Calculated properties

| compound | space group | system | functional | remark | result |
|---|---|---|---|---|---|
| amorphous Al2O3 with 7.2 OH per nm² | - | etch step *Al + *OH + HCl(g) → *Al-Cl + H2O(g) (HCl turning OH into H2O), 1.11 nm² cell | r2SCAN+rVV10 | one patch of a glass that a learned potential made; other bonds change too; the surface is metastable, as it has a lower form | ZPE correction to E_ads before reaction 0.07 eV |
| first intermediate in the aqueous cleavage of the Si-O bond of SiF3-OSi(CH3)3 (a cluster model of a silylated oxide or low-k film) by acid hydrolysis with H3O⁺ | - | 3 further explicit waters, etchant at 1 mol/L, associative path; at this point: adduct | B3LYP-D4/C-PCM | - | distance between the central Si and the leaving O 1.628 angstrom |
| 4H-silicon carbide | P63mc | Si vacancy next to the O interstitial (V_Si–O_i), 4H polytype, charge +1, spin 1/2, on the hexagonal site of Si, about Cs symmetry, nucleus: C with 3 Si at 1.84 Å, with the most spin | hybrid DFT (HSE06) | a lower, rearranged state exists | A_iso(¹³C) 95.1 MHz; b(¹³C) (where A∥ = a + 2b) 63.1 MHz; spin-up minus spin-down electron count in the atom's Voronoi cell 0.713 electrons; s-projected spin magnetization within the atom's PAW sphere 0.026 electrons; p-orbital spin population in the atom's PAW sphere 0.357 electrons |
| zinc orthostannate | P4122 | Ag-on-Sn substitution (Ag_Sn) | DD-RSH-CAM | - | highest thermodynamically stable charge state 1 e |